Ti_In in B1 indium monophosphide (1 of 16 replaced) was studied in HSE06 hybrid DFT, where its density of states within about 0.4 eV of the Fermi level equals 0.332 states/eV per atom. Ti6PdSb (space group Pm-3) was studied in r2SCAN meta-GGA, where its density of states within about 0.4 eV of the Fermi level equals 1.064 states/eV per atom. Within r2SCAN meta-GGA, La2 Sb1 Te3 (space group P4/nmm, #129) (remark: doubtful) is found to have a density of states within about 0.4 eV of the Fermi level of 0.206 states/eV per atom. Fe8 Hf3 In2 Zr3 (space group Cm, #8) was studied in TM, where its density of states within about 0.4 eV of the Fermi level equals 0.995 states/eV per atom. Within r2SCAN meta-GGA, Co2 Y1 Zn10 (space group C2/m, #12) is found to have a density of states within about 0.4 eV of the Fermi level of 0.365 states/eV per atom, a spin polarisation near the Fermi level of -1.35 % and a largest spin moment on one atom of 1.558 μB. In_Al (next to 6 Al and 6 Cu) in Al2 Cu2 Ni1 (space group R3m, #160) (1 of 14 replaced) was studied in r2SCAN meta-GGA, where its density of states within about 0.4 eV of the Fermi level equals 0.473 states/eV per atom. Al8 Cu1 Rh2 (space group C2/m, #12) was studied in OFR2, where its density of states within about 0.4 eV of the Fermi level equals 0.295 states/eV per atom. Hg_Au in Au1 La2 Ni4 Sb3 (space group P-4m2, #115) (1 of 4 replaced) was studied in WC, where its density of states within about 0.4 eV of the Fermi level equals 0.593 states/eV per atom. Within GAM, CaRuGa2 (space group R-3m) is found to have a density of states within about 0.4 eV of the Fermi level of 0.541 states/eV per atom. orthorhombic tungsten monoboride was studied in HSE06 hybrid DFT, where its density of states within about 0.4 eV of the Fermi level equals 0.312 states/eV per atom. Cd_Mg (site 1 of 2) in Mg2 Rh1 Sr1 (space group R3m, #160) (1 of 16 replaced) was studied in r2SCAN+SOC, where its density of states within about 0.4 eV of the Fermi level equals 0.469 states/eV per atom. Zr2PtNi3Si4 (space group P-4m2) was studied in r2SCAN meta-GGA, where its density of states within about 0.4 eV of the Fermi level equals 0.434 states/eV per atom. Within r2SCAN meta-GGA, a neutral C vacancy in Ti2RhC (space group R-3m) (28-atom cell) is found to have a density of states within about 0.4 eV of the Fermi level of 0.688 states/eV per atom. Within DFT (PBEsol), Ti_Nb in niobium(II) sulfide (space group P-3m1, #164) (1 of 18 replaced) is found to have a density of states within about 0.4 eV of the Fermi level of 0.608 states/eV per atom. Within DFT (PBEsol), Y_Ba (14-fold site) in Ba5 Ga5 Sn1 (space group P-6m2, #187) (1 of 15 replaced) is found to have a density of states within about 0.4 eV of the Fermi level of 0.443 states/eV per atom. Within optB88-vdW, neutral V_Nb (next to 5 Ge and 5 Pt) in Ge1 Nb1 Pt1 (space group P21/m, #11) (36 atoms per supercell) is found to have a density of states within about 0.4 eV of the Fermi level of 0.544 states/eV per atom. Within DFT (PBEsol), Hg_Zn (site 1 of 2) in Sc1 Zn4 Zr5 (space group P4/mmm, #123) (1 of 16 replaced) (remark: doubtful: it relaxed to a cell whose proportions differ from the given one's by over 8%) is found to have a density of states within about 0.4 eV of the Fermi level of 0.891 states/eV per atom. Neutral Al_Rh in Al1 Rh4 Ti1 Zn2 (space group P4/mmm, #123) (32 atoms per supercell) was studied in vdW-DF, where its density of states within about 0.4 eV of the Fermi level equals 0.299 states/eV per atom. Neutral V_Ba (next to 8 Ba) in ordered Ba0.75Sr0.25 (space group Cmcm, #63) (32 atoms per supercell) was studied in r2SCAN meta-GGA, where its density of states within about 0.4 eV of the Fermi level equals 1.511 states/eV per atom. Within HISS, Cr3Si-type Nb3Si is found to have a density of states within about 0.4 eV of the Fermi level of 0.884 states/eV per atom. Within mBEEF, Ag_Mn (next to 1 Fe, 8 Ni and 3 Pt) in Fe1 Mn3 Ni6 Pt2 (space group Pmm2, #25) (1 of 6 replaced) is found to have a density of states within about 0.4 eV of the Fermi level of 0.625 states/eV per atom, a spin polarisation near the Fermi level of -31.29 %, a net spin moment of the cell of 34.21 μB and a largest spin moment on one atom of 3.795 μB. Within r2SCAN meta-GGA, Cr_Si in C54 titanium disilicide (space group Fddd, #70) (1 of 24 replaced) is found to have a density of states within about 0.4 eV of the Fermi level of 0.406 states/eV per atom. Neutral Si_Zn in Ag1 Ca1 Si2 Zn1 (space group I-4m2, #119) (25 atoms per supercell) was studied in r2SCAN meta-GGA, where its density of states within about 0.4 eV of the Fermi level equals 0.197 states/eV per atom. Ga_Si (site 1 of 2) in C6 Nb3 Si2 W1 (space group P3m1, #156) (1 of 6 replaced) was studied in HSEsol, where its density of states within about 0.4 eV of the Fermi level equals 0.299 states/eV per atom. Within r2SCAN+SOC, neutral V_Hf (site 1 of 2) in Hf4 Mg1 S8 (space group C2/m, #12) (26 atoms per supercell) is found to have a density of states within about 0.4 eV of the Fermi level of 0.007 states/eV per atom. Within r2SCAN+D3(BJ), Sb substituting for Se (next to 1 Sn and 2 V) in VSnS2Se2 (space group Cm) (1 in 12) is found to have a density of states within about 0.4 eV of the Fermi level of 0.346 states/eV per atom, a spin polarisation near the Fermi level of 60.12 %, a net spin moment of the cell of 8.922 μB and a largest spin moment on one atom of 1.675 μB. Within DFT (PBEsol), neutral V_Ru in Ga1 Ru1 (space group P4/mmm, #123) (biaxial ε∥ = -1.5% on (001), 32 atoms/cell) is found to have a density of states within about 0.4 eV of the Fermi level of 0.795 states/eV per atom. Neutral v_Ga in Ga1 Mn1 V1 (space group I4mm, #107) (27 atoms per supercell) was studied in DFT (PBEsol), where its density of states within about 0.4 eV of the Fermi level equals 0.809 states/eV per atom. Mg1 N3 Zr2 (space group Pnma, #62) was studied in mBEEF, where its density of states within about 0.4 eV of the Fermi level equals 0.167 states/eV per atom. Within rVV10, Bi_Pt (site 5 of 5) in ordered PtSe1.8Te0.2 (space group P1, #1) (1 of 10 replaced) is found to have a density of states within about 0.4 eV of the Fermi level of 0.303 states/eV per atom. Within r2SCAN+D3(BJ), Ga4 Y3 Zn4 (space group C2/m, #12) is found to have a density of states within about 0.4 eV of the Fermi level of 0.237 states/eV per atom. Au_Cu in Cu2 La2 O5 (space group Pbam, #55) (1 of 8 replaced) was studied in vdW-DF3-opt1, where its density of states within about 0.4 eV of the Fermi level equals 0.239 states/eV per atom.